Simulation summary

Calculations on K substituting for Zr in 1T-ZrTe2 [P-3m1] (1 in 9) with rVV10 yield a density of states within about 0.4 eV of the Fermi energy of 0.404 states/eV per atom.
Calculations on a W substitutional on vanadium (W(V)) in C2N2Ti3V [P4/mmm, tetragonal] (substitution level 1/4) with r2SCAN yield a density of states within about 0.4 eV of the Fermi energy of 0.419 states/eV per atom.
Calculations on Co2MoNi [Fmmm, orthorhombic] with r2SCAN yield a density of states within about 0.4 eV of the Fermi energy of 1.117 states/eV per atom, a Hill shear modulus of 126.1 GPa, a Young's modulus E in the Hill approximation of 328.4 GPa, a polycrystalline Poisson's ratio ν (Hill average) of 0.302, a longitudinal wave velocity of the polycrystalline aggregate of 6.679 km/s and a polycrystalline shear wave velocity of 3.559 km/s.
With r2SCAN+SOC, we obtain for K substituting for Mo in α-MoB2 [P6/mmm] (1 in 8) a density of states within about 0.4 eV of the Fermi energy of 0.403 states/eV per atom.
With r2SCAN, we obtain for BiIn2Sb3 [P-6m2, hexagonal] a density of states within about 0.4 eV of the Fermi energy of 0.504 states/eV per atom.
Calculations on an As substitutional on S (AsS) (2-fold site) in Au5BiS4 [P-1, triclinic] (substitution level 1/12) with PBEsol yield a density of states within about 0.4 eV of the Fermi energy of 0.237 states/eV per atom.
Calculations on a neutral vacant In site (VIn) (next to 3 As and 3 Sb) in As2In5Sb3 [C2/m, monoclinic] (30-site supercell) with PBEsol yield a density of states within about 0.4 eV of the Fermi energy of 0.465 states/eV per atom.
Calculations on a neutral Mn antisite on the Fe site (MnFe) in FeMnO6Sr2 [P4/mmm, tetragonal] (40-site supercell) with PBEsol yield a density of states within about 0.4 eV of the Fermi energy of 0.384 states/eV per atom, a spin polarisation near the Fermi level of 49.08 %, a net spin magnetisation per cell of 25.74 μB and a largest local magnetic moment (spin contribution) of 2.683 μB.